First-principles data

## NiPt2Pd3SiGe2 (Pm)
WC results
remark: doubtful: it includes the strain energy of another functional's geometry
energy of mixing from Pd3Pt2NiGe3 and Pd3Pt2NiSi3 in the Pm structure: 1.578 meV/atom